- La₂LuYTi₄O₁₀S₄ in Amm2, orthorhombic: DFT-r2SCAN formation energy -3.17 eV atom⁻¹
- LiSbO₃ in R-3, rhombohedral: DFT-r2SCAN formation energy -1.82 eV atom⁻¹
- Lu₅Zr₃Co₁₆ in P-4m2, tetragonal: DFT-r2SCAN formation energy -0.21 eV atom⁻¹
- Mg₃NiO₄ in P4/mmm, tetragonal: r2SCAN+U formation energy -2.60 eV atom⁻¹
- RuAs₄ in C2/m, monoclinic: r2SCAN+rVV10 formation energy -0.25 eV atom⁻¹
- Fe₃WO₆ in P1, triclinic: r2SCAN+U formation energy -1.77 eV atom⁻¹
- Ba2InVO6 in P4mm: r2SCAN+rVV10 formation energy -2.81 eV atom⁻¹
- LiTiPtIn in P4/nmm, tetragonal: DFT-r2SCAN formation energy -0.54 eV atom⁻¹
- LiNbMoO6 in P-421m: r2SCANh formation energy -2.47 eV atom⁻¹
- TiGeTe₃ in R3m, rhombohedral: r2SCAN+D4 formation energy -0.51 eV atom⁻¹
- Be₂Si₄C₅ in R3m, rhombohedral: DFT-r2SCAN formation energy -0.11 eV atom⁻¹
- LiSiBS4 in I-4: r2SCAN+rVV10 formation energy -0.85 eV atom⁻¹
- B-Ta₂O₅, nonmagnetic calculation: r2SCAN+U formation energy -3.20 eV atom⁻¹; vs lab value: Ta2O5 (phase not stated): formation enthalpy = -488.8 kcal/mol (298 K, combustion calorimetry)
- LiNiAl₄As₂ in R-3m, rhombohedral: DFT-r2SCAN formation energy -0.59 eV atom⁻¹
- Ba₂MoO₄ in Immm, orthorhombic: r2SCAN+U formation energy -2.72 eV atom⁻¹
- TiW in Cmmm, orthorhombic: DFT-r2SCAN formation energy 0.01 eV atom⁻¹
- Ba₈PtHf₇O₂₄ in P-3m1, trigonal: DFT-r2SCAN formation energy -3.39 eV atom⁻¹
- La3Ag3Bi4 in I-43d: DFT-r2SCAN formation energy -0.75 eV atom⁻¹
- YIn₅N₆ in P31m, trigonal: DFT-r2SCAN formation energy -0.36 eV atom⁻¹
- Y₄BiPdSe₃ in R3m, rhombohedral: r2SCAN+rVV10 formation energy -1.59 eV atom⁻¹
- Mn₆Co₅Ge in Cmmm, orthorhombic: DFT-r2SCAN formation energy -0.19 eV atom⁻¹
- RaPbF₆ in Cmme, orthorhombic: DFT-r2SCAN formation energy -2.91 eV atom⁻¹
- Bi₂MgTe₄ in R-3m, rhombohedral: HSE06+D3 formation energy -0.47 eV atom⁻¹
- Cu4Ge11Te13 in Cm: DFT-r2SCAN formation energy -0.01 eV atom⁻¹
- CaCo₂SiO₆ in C2/m, monoclinic: r2SCAN+rVV10 formation energy -2.31 eV atom⁻¹
- Mn2Fe2Al2Si5 in P-4c2: DFT-r2SCAN formation energy -0.22 eV atom⁻¹
- TaV₂P in Cmcm, orthorhombic: DFT-r2SCAN formation energy -0.76 eV atom⁻¹
- Hg₂CdTe₂S in Cmc2₁, orthorhombic: r2SCAN+rVV10 formation energy -0.31 eV atom⁻¹
- ZnGa4Se5 in P-3m1: HSE06+D3 formation energy -0.66 eV atom⁻¹
- BiB₃O₆ in Pca2₁, orthorhombic: DFT-r2SCAN formation energy -2.30 eV atom⁻¹
- In₄S₃ in Cmc2₁, orthorhombic: r2SCANh formation energy -0.61 eV atom⁻¹
- TiSnCl6 in R-3: r2SCAN+rVV10 formation energy -1.60 eV atom⁻¹